{"compound": "sinoite (Si2ON2)", "system": "Ni interstitial defect (Ni_i)", "method": "r2SCAN, against HSE06's band edges", "defect's donor level, below the conduction-band bottom [eV]": 2.85, "defect's acceptor level, above the valence-band top [eV]": 4.86, "defect's deepest level, from the nearer band edge [eV]": 2.85}
{"compound": "MgHgSi2As4", "space_group": "I-4", "system": "Co on Si's site", "method": "r2SCAN, against HSE06's band edges", "defect's donor level, below the conduction-band bottom [eV]": 1.05, "defect's acceptor level, above the valence-band top [eV]": 0.57, "defect's deepest level, from the nearer band edge [eV]": 0.60, "peak of the defect's emission [eV]": 0.78, "defect's classical barrier to capture [eV]": 1.51}
{"compound": "CuC2N3", "space_group": "Cmcm", "system": "interstitial Cd", "method": "r2SCAN+rVV10, against HSE06's band edges", "defect's donor level, below the conduction-band bottom [eV]": 1.61, "defect's deepest level, from the nearer band edge [eV]": 1.61}
{"compound": "Bi2Te3", "space_group": "C2/m", "system": "interstitial Li", "method": "a hydrogen-like model (on r2SCAN+rVV10's band mass)", "remark": "a hydrogen-like estimate", "defect's donor level, below the conduction-band bottom [eV]": 0.00, "defect's deepest level, from the nearer band edge [eV]": 0.00}
{"compound": "MgS", "space_group": "F-43m", "system": "N on S's site", "method": "r2SCAN, against HSE06's band edges", "defect's donor level, below the conduction-band bottom [eV]": 3.94, "defect's acceptor level, above the valence-band top [eV]": 1.37, "defect's deepest level, from the nearer band edge [eV]": 1.37, "peak of the defect's emission [eV]": 2.25, "defect's classical barrier to capture [eV]": 1.39}
{"compound": "Cd2GeSiP4", "space_group": "I-4", "system": "interstitial H", "method": "r2SCAN, against HSE06's band edges", "defect's donor level, below the conduction-band bottom [eV]": 0.71, "defect's deepest level, from the nearer band edge [eV]": 0.71, "defect's acceptor level, above the valence-band top [eV]": 1.37, "formation energy of interstitial H⁺ at the valence-band top [eV]": 0.52}
{"compound": "Sn2Zn2SbP3", "space_group": "No. 5", "system": "Br interstitial defect (Br_i)", "method": "r2SCAN+rVV10, against HSE06's band edges", "defect's donor level, below the conduction-band bottom [eV]": 0.45, "defect's deepest level, from the nearer band edge [eV]": 0.45}
{"compound": "Zn4V2O9", "space_group": "P21", "system": "Bi on V's site", "method": "r2SCAN, against HSE06's band edges", "defect's donor level, below the conduction-band bottom [eV]": 3.30, "defect's acceptor level, above the valence-band top [eV]": 2.06, "defect's deepest level, from the nearer band edge [eV]": 1.94, "peak of the defect's emission [eV]": 1.06, "defect's classical barrier to capture [eV]": 0.28}
{"compound": "Ag2CdSiTeS3", "space_group": "Cm", "system": "Sn on Te's site", "method": "r2SCAN, against HSE06's band edges", "defect's donor level, below the conduction-band bottom [eV]": 1.14, "defect's acceptor level, above the valence-band top [eV]": 1.27, "defect's deepest level, from the nearer band edge [eV]": 0.36, "peak of the defect's emission [eV]": 0.83, "defect's classical barrier to capture [eV]": 0.54}
{"compound": "2H-SiC", "space_group": "No. 186", "system": "F interstitial defect (F_i)", "method": "r2SCAN, against HSE06's band edges", "defect's donor level, below the conduction-band bottom [eV]": 2.35, "defect's acceptor level, above the valence-band top [eV]": 0.82, "defect's deepest level, from the nearer band edge [eV]": 0.82}
{"compound": "BeZnGe2N4", "space_group": "No. 82", "system": "Ge-site Rh (Rh_Ge)", "method": "r2SCAN, against HSE06's band edges", "defect's donor level, below the conduction-band bottom [eV]": 2.15, "defect's acceptor level, above the valence-band top [eV]": 2.73, "defect's deepest level, from the nearer band edge [eV]": 1.68}
{"compound": "SnLa3O6", "space_group": "No. 148", "system": "Zn interstitial defect (Zn_i)", "method": "r2SCAN, against HSE06's band edges", "defect's donor level, below the conduction-band bottom [eV]": 1.60, "defect's acceptor level, above the valence-band top [eV]": 1.71, "defect's deepest level, from the nearer band edge [eV]": 1.60}